| formula | system | method | remark | d_min(W-Si) at the W solute [Å] | d_min(W-Ta) at the W solute [Å] | d_min(W-Ti) at the W solute [Å] | Bader charge of solute W [e] | W solute Voronoi volume [Å³] |
|---|---|---|---|---|---|---|---|---|
| substitutional W on a Ti site at the C54 TiSi2(001)/Ta-terminated WC-type TaN(0001) coincidence interface | most stable site, one solute atom per 1.38 nm², matched at 7:19 surface cells, rotated by 4.2°, TaN strained by -1.2% and -1.8%, with a the shortest axis and c the longest | DFT (r2SCAN) | an idealized interface, with no sites tried inside the TaN; the host has moments that may be an artifact | 2.48 | 2.70 | 3.06 | -0.15 | 14.9 |